Computed values

gallium zinc oxide (amorphous, 1 Ga per 1 Zn), O atom (bonded to 1 Ga and 2 Zn; 3.87 Å from the defect) at an O vacancy holding two H (charge +2; as one H on metal and a hydroxyl; the missing O was bonded to 2 Ga and 1 Zn; nearest metals Ga at 1.7 Å, Ga at 1.9 Å, Zn at 2.3 Å, Zn at 2.7 Å and Ga at 3.4 Å) by HSE06 on r2SCAN geometries (remark: such values missed their lab check; a learned potential made the glass) => ¹⁷O C_Q 5.38 MHz
amorphous In-Ga-Zn oxide (In:Ga:Zn = 2:3:1), O atom (bonded to 1 In and 2 Ga; 3.21 Å from the defect) at an O vacancy (charge 0; the missing O was bonded to 1 In and 2 Ga; nearest metals In at 1.3 Å, Ga at 1.8 Å, Ga at 2.4 Å, In at 3.3 Å and Zn at 3.5 Å) by LAK on r2SCAN geometries (remark: such values missed their lab check; a learned potential made the glass) => ¹⁷O C_Q 4.09 MHz
amorphous 2:1:2 indium-gallium-zinc oxide, O atom (bonded to 2 Ga and 2 Zn; 2.65 Å from the defect) at interstitial H (charge +1; as a hydroxyl; nearest metals Zn at 2.4 Å, Zn at 2.4 Å, In at 2.5 Å, In at 2.6 Å and Ga at 2.7 Å) by LAK on r2SCAN geometries (remark: such values missed their lab check; a learned potential made the glass) => ¹⁷O C_Q -2.83 MHz
amorphous 3:1:1 indium-gallium-zinc oxide, O atom (bonded to 3 In and 1 Ga at 2.03 to 2.26 Å), defect-free, quenched sample 6 by LAK on r2SCAN geometries (remark: such values missed their lab check; a learned potential made the glass) => ¹⁷O C_Q -1.14 MHz
amorphous 4:1:1 indium-gallium-zinc oxide, O atom (bonded to 1 In, 1 Ga and 1 Zn; 3.87 Å from the defect) at interstitial H (charge -1; as a hydroxyl; nearest metals In at 2.4 Å, Ga at 2.5 Å, In at 2.5 Å, In at 2.6 Å and Zn at 2.7 Å) by HSE06 on r2SCAN geometries (remark: such values missed their lab check; a learned potential made the glass; it may ionize in a larger cell; metals trap two of the electrons, and in HSE06 such forms are almost never as stable as charge +1; includes a lasting rearrangement of the glass; the sign means little, as η is near 1) => ¹⁷O C_Q 3.79 MHz
amorphous 1:1:2 indium-gallium-zinc oxide, O atom (bonded to 1 In, 1 Ga and 2 Zn; 3.06 Å from the defect) at interstitial H (charge -1; as a hydroxyl; nearest metals Ga at 2.3 Å, Zn at 2.4 Å, In at 3.0 Å, Ga at 3.1 Å and In at 3.1 Å) by HSE06 on r2SCAN geometries (remark: such values missed their lab check; a learned potential made the glass; it may ionize in a larger cell; metals trap two of the electrons, and in HSE06 such forms are almost never as stable as charge +1) => ¹⁷O C_Q -3.22 MHz
indium zinc oxide (amorphous, 1 In per 5 Zn), O atom (bonded to 2 In and 2 Zn; 3.02 Å from the defect) at an O vacancy holding one H (charge +1; as H on metal; the missing O was bonded to 4 Zn; nearest metals Zn at 1.9 Å, Zn at 2.0 Å, Zn at 2.1 Å, Zn at 2.1 Å and Zn at 3.5 Å) by r²SCAN (remark: such values missed their lab check; a learned potential made the glass) => ¹⁷O C_Q 2.54 MHz, electric field gradient asymmetry parameter 0.65
indium gallium oxide (amorphous, 1 In per 2 Ga), O atom (bonded to 2 In and 2 Ga; 2.64 Å from the defect) at an O vacancy (charge +2; the missing O was bonded to 3 Ga; nearest metals Ga at 1.8 Å, Ga at 2.1 Å, Ga at 2.8 Å, In at 3.1 Å and Ga at 3.5 Å) by LAK on r2SCAN geometries (remark: such values missed their lab check; a learned potential made the glass) => ¹⁷O C_Q 2.14 MHz
InGaZnO₄ (amorphous, quench rate = 3 K/ps), O atom (bonded to 2 Ga and 2 Zn; 3.84 Å from the defect) at interstitial H (charge -1; as a hydroxyl; nearest metals Ga at 2.3 Å, Zn at 2.4 Å, Zn at 2.5 Å, Zn at 2.6 Å and In at 2.6 Å) by HSE06 on r2SCAN geometries (remark: such values missed their lab check; a learned potential made the glass; it may ionize in a larger cell; metals trap two of the electrons, and in HSE06 such forms are almost never as stable as charge +1) => ¹⁷O C_Q 4.09 MHz
indium gallium oxide (amorphous, 3 In per 1 Ga), O atom (bonded to 3 In; 2.91 Å from the defect) at interstitial H (charge -1; as H on metal; nearest metals In at 1.9 Å, In at 2.0 Å, Ga at 2.7 Å, In at 3.2 Å and In at 3.2 Å) by r²SCAN (remark: such values missed their lab check; a learned potential made the glass; usually not the lowest form at this charge; includes a lasting rearrangement of the glass) => ¹⁷O C_Q 4.59 MHz, electric field gradient asymmetry parameter 0.26
indium gallium oxide (amorphous, 1 In per 5 Ga), O atom (bonded to 1 In and 2 Ga; 2.97 Å from the defect) at an O vacancy holding one H (charge -1; as H on metal; the missing O was bonded to 3 Ga; nearest metals Ga at 1.4 Å, Ga at 1.9 Å, Ga at 2.0 Å, Ga at 3.2 Å and Ga at 3.5 Å) by r²SCAN (remark: such values missed their lab check; a learned potential made the glass; metals trap two of the electrons, and in HSE06 such forms are almost never as stable as charge +1) => ¹⁷O C_Q 5.16 MHz, electric field gradient asymmetry parameter 0.52
indium zinc oxide (amorphous, 2 In per 1 Zn), O atom (bonded to 1 In and 3 Zn; 3.54 Å from the defect) at interstitial H (charge +1; as a hydroxyl; nearest metals In at 2.6 Å, Zn at 2.6 Å, In at 2.7 Å, In at 2.7 Å and In at 3.0 Å) by LAK on r2SCAN geometries (remark: such values missed their lab check; a learned potential made the glass; includes a lasting rearrangement of the glass) => ¹⁷O C_Q -1.33 MHz
amorphous 1:3:6 indium-gallium-zinc oxide, O atom (bonded to 1 In, 2 Ga and 1 Zn; 3.20 Å from the defect) at an O vacancy holding one H (charge -1; as H on metal; the missing O was bonded to 2 Ga and 2 Zn; nearest metals Zn at 1.8 Å, Zn at 2.2 Å, Ga at 2.7 Å, Ga at 3.1 Å and Ga at 3.4 Å) by LAK on r2SCAN geometries (remark: such values missed their lab check; a learned potential made the glass; it may ionize in a larger cell; metals trap two of the electrons, and in HSE06 such forms are almost never as stable as charge +1) => ¹⁷O C_Q -2.16 MHz
amorphous 1:4:1 indium-gallium-zinc oxide, O atom (bonded to 3 Ga at 1.86 to 1.94 Å), defect-free, quenched sample 8 by r2SCAN with semicore states (remark: such values missed their lab check; a learned potential made the glass) => ¹⁷O C_Q 5.35 MHz
amorphous Ga-Zn oxide (Ga:Zn = 5:1), O atom (bonded to 2 Ga and 1 Zn at 1.81 to 2.02 Å), defect-free, quenched sample 8 by r2SCAN with semicore states (remark: such values missed their lab check; a learned potential made the glass) => ¹⁷O C_Q 5.47 MHz
amorphous In-Zn oxide (In:Zn = 5:1), O atom (bonded to 4 In at 2.14 to 2.19 Å), defect-free, quenched sample 5 by r2SCAN with semicore states (remark: such values missed their lab check; a learned potential made the glass) => ¹⁷O C_Q 1.47 MHz
amorphous 5:1:6 indium-gallium-zinc oxide, O atom (bonded to 1 In and 3 Zn at 1.89 to 2.07 Å), defect-free, quenched sample 7 by r2SCAN with semicore states (remark: such values missed their lab check; a learned potential made the glass) => ¹⁷O C_Q -1.52 MHz
amorphous In-Ga-Zn oxide (In:Ga:Zn = 3:2:1), O atom (bonded to 2 In and 1 Ga; 3.04 Å from the defect) at an O vacancy holding two H (charge 0; as two H on metals; the missing O was bonded to 2 In and 1 Ga; nearest metals Ga at 2.0 Å, In at 2.0 Å, In at 2.2 Å, Ga at 3.2 Å and Ga at 3.4 Å) by r²SCAN (remark: such values missed their lab check; a learned potential made the glass) => ¹⁷O C_Q 4.50 MHz, electric field gradient asymmetry parameter 0.56
indium zinc oxide (amorphous, 1 In per 1 Zn), O atom (bonded to 2 In and 2 Zn; 3.81 Å from the defect) at an O vacancy holding one H (charge +1; as H on metal; the missing O was bonded to 3 In; nearest metals In at 1.9 Å, In at 2.3 Å, In at 2.6 Å, Zn at 3.3 Å and Zn at 3.3 Å) by r²SCAN (remark: such values missed their lab check; a learned potential made the glass; includes a lasting rearrangement of the glass) => ¹⁷O C_Q -1.26 MHz, electric field gradient asymmetry parameter 0.66
amorphous 1:3:2 indium-gallium-zinc oxide, O atom (neighbours Ga at 1.87 Å (which has 4 O), In at 2.14 Å (4 O), In at 2.15 Å (5 O); 3.89 Å from the defect) at interstitial H (charge -1; as H on metal; nearest metals In at 1.8 Å, In at 2.3 Å, Ga at 2.4 Å, Ga at 2.7 Å and Ga at 3.1 Å) by HSE06 on r2SCAN geometries (remark: such values missed their lab check; a learned potential made the glass; usually not the lowest form at this charge; includes a lasting rearrangement of the glass) => ¹⁷O C_Q 5.48 MHz, electric field gradient asymmetry parameter 0.26
amorphous 2:1:3 indium-gallium-zinc oxide, O atom (bonded to 3 In and 1 Zn; 3.77 Å from the defect) at an O vacancy holding one H (charge -1; as H on metal; the missing O was bonded to 2 In and 2 Zn; nearest metals Zn at 1.8 Å, Zn at 1.9 Å, In at 2.4 Å, In at 3.1 Å and Zn at 3.5 Å) by HSE06 on r2SCAN geometries (remark: such values missed their lab check; a learned potential made the glass; the structure isn't a minimum in HSE06; it may ionize in a larger cell; metals trap two of the electrons, and in HSE06 such forms are almost never as stable as charge +1) => ¹⁷O C_Q 2.77 MHz
amorphous In₂O₃, O atom (bonded to 4 In; 3.26 Å from the defect) at an O vacancy (charge +2; the missing O was bonded to 3 In; nearest metals In at 2.3 Å, In at 2.3 Å, In at 2.6 Å, In at 3.0 Å and In at 3.5 Å) by LAK on r2SCAN geometries (remark: such values missed their lab check; a learned potential made the glass; includes a lasting rearrangement of the glass) => ¹⁷O C_Q 2.68 MHz
indium gallium oxide (amorphous, 1 In per 1 Ga), O atom (bonded to 1 In and 2 Ga; 2.38 Å from the defect) at interstitial H (charge -1; as H on metal; nearest metals Ga at 1.8 Å, In at 1.9 Å, In at 3.0 Å, In at 3.6 Å and In at 3.7 Å) by HSE06 on r2SCAN geometries (remark: such values missed their lab check; a learned potential made the glass; usually not the lowest form at this charge; includes a lasting rearrangement of the glass) => ¹⁷O C_Q 6.74 MHz
amorphous 2:1:1 indium-gallium-zinc oxide, O atom (bonded to 3 In and 1 Zn at 2.04 to 2.22 Å), defect-free, quenched sample 8 by LAK on r2SCAN geometries (remark: such values missed their lab check; a learned potential made the glass) => ¹⁷O C_Q 1.89 MHz